| Formula | Symmetry | System | Method | Result | observed |
|---|---|---|---|---|---|
| TiNb$_5$C$_5$ | Cm | - | r2SCAN meta-GGA | density 7.18 g/cm³; energy above competing phases -23 meV/atom; cohesive energy 7.58 eV/atom; states at Fermi level 0.30 per eV per atom | - |
| Ag$_3$ZnF$_6$ | P2$_1$/c | - | r²SCAN+rVV10 | density 6.30 g/cm³; energy above competing phases 21 meV/atom; cohesive energy 3.30 eV/atom | - |
| Cu$_2$Zn | P$\bar{3}$m1 | - | r2SCAN meta-GGA | density 8.77 g/cm³; energy above competing phases 50 meV/atom; cohesive energy 3.12 eV/atom; states at Fermi level 0.26 per eV per atom | - |
| CaZrP$_2$ | R$\bar{3}$m | - | HSE06 hybrid DFT | density 3.79 g/cm³; energy above competing phases -39 meV/atom | - |
| wurtzite-stannite Cu$_2$CdSiS$_4$ | - | - | r2SCAN meta-GGA | density 4.30 g/cm³; energy above competing phases -17 meV/atom; cohesive energy 3.80 eV/atom | density = 4.2621 g/cm³ (low-temperature, orthorhombic, X-ray density) |
| CsBeAsO4 | Pna21 | - | r2SCAN meta-GGA | density 4.34 g/cm³; energy above competing phases -50 meV/atom; cohesive energy 4.77 eV/atom | - |
| Ni2TiO4 | P4122 | - | r2SCAN meta-GGA | density 5.23 g/cm³; energy above competing phases 69 meV/atom; cohesive energy 5.65 eV/atom | - |
| Pt$_3$Cu$_2$ | R$\bar{3}$m | - | r2SCAN meta-GGA | density 16.94 g/cm³; energy above competing phases 19 meV/atom; cohesive energy 5.11 eV/atom; states at Fermi level 0.79 per eV per atom | - |
| zirconium | P$\bar{6}$m2 | spin-unpolarized | r2SCAN meta-GGA | density 6.34 g/cm³; cohesive energy 5.61 eV/atom; states at Fermi level 0.707 per eV per atom | Zr (P63/mmc): density = 6500 kg/m³ (343 K), cohesive energy = 6.31 eV per atom (heat of atomization) |
| Zr$_6$As$_2$O | C2/m | - | r2SCAN meta-GGA | density 7.11 g/cm³; energy above competing phases 38 meV/atom; cohesive energy 6.07 eV/atom; states at Fermi level 0.54 per eV per atom | - |
| Hg$_7$Cd$_{24}$PtTe$_{32}$ | Cmm2 | - | r²SCAN+rVV10 | density 6.33 g/cm³; energy above competing phases 38 meV/atom; cohesive energy 2.33 eV/atom; states at Fermi level 0.00 per eV per atom | - |
| TiTe$_5$ | P2/m | - | r²SCAN+rVV10 | density 6.08 g/cm³; energy above competing phases 69 meV/atom; cohesive energy 3.25 eV/atom; states at Fermi level 0.10 per eV per atom | - |
| cadmium metaarsenate | P$\bar{3}$1m | - | r²SCAN+rVV10 | density 6.03 g/cm³; energy above competing phases -79 meV/atom; cohesive energy 4.20 eV/atom | - |
| Fe4Co | I4/mmm | - | r2SCAN meta-GGA | density 8.17 g/cm³; energy above competing phases -6 meV/atom; cohesive energy 4.78 eV/atom; states at Fermi level 0.41 per eV per atom | - |
| Dy$_2$SeS | R3m | - | r2SCAN meta-GGA | density 8.08 g/cm³; energy above competing phases -7 meV/atom; states at Fermi level 0.13 per eV per atom | - |
| Bi$_3$Ni$_4$ScO$_{12}$ | P1 | - | r²SCAN+U+rVV10 | density 8.23 g/cm³; energy above competing phases 40 meV/atom | - |
| Ti$_3$SnO$_8$ | Immm | - | r2SCAN meta-GGA | density 4.98 g/cm³; energy above competing phases 37 meV/atom; cohesive energy 6.26 eV/atom | - |
| BaSr8Ca18O27 | R-3m | - | r2SCAN meta-GGA | density 4.08 g/cm³; energy above competing phases 35 meV/atom; cohesive energy 5.51 eV/atom | - |
| C6H8N4 | P21/c | - | r2SCAN meta-GGA | density 1.30 g/cm³; energy above competing phases 126 meV/atom; cohesive energy 4.72 eV/atom | - |
| strontium monouranate | R$\bar{3}$m | - | r2SCAN meta-GGA | density 7.86 g/cm³; energy above competing phases -64 meV/atom; cohesive energy 6.55 eV/atom | - |
| C15 HfCr$_2$ | - | - | r2SCAN meta-GGA | density 9.96 g/cm³; energy above competing phases 85 meV/atom; cohesive energy 4.36 eV/atom; states at Fermi level 0.43 per eV per atom | HfCr2 (C14, P63/mmc): density = 10.2 g/cm³ |
| Cu$_2$MnGeSe$_4$ | I$\bar{4}$2m | - | r2SCAN meta-GGA | density 5.31 g/cm³; energy above competing phases 8 meV/atom; cohesive energy 3.58 eV/atom | Cu2MnGeSe4 (orthorhombic, Pmn21): density = 5.29 g/cm³ (calculated from lattice parameters) |
| La3Se4 | I-43d | - | r2SCAN meta-GGA | density 6.45 g/cm³; energy above competing phases 18 meV/atom; cohesive energy 5.43 eV/atom; states at Fermi level 0.97 per eV per atom | - |
| corundum-type thallium sesquioxide | - | - | r2SCAN meta-GGA | density 10.54 g/cm³; energy above competing phases 23 meV/atom; cohesive energy 3.30 eV/atom; states at Fermi level 0.04 per eV per atom | Tl2O3 (Ia-3): density = 10.11 g/cm³, cohesive energy = 3.12 eV per atom (heats of formation) |